DFT results

At the DFT-r2SCAN level, Pd5Zn [P-62m] shows an average DOS within approximately ±0.2 eV of the Fermi level of 1.324 states/eV per atom.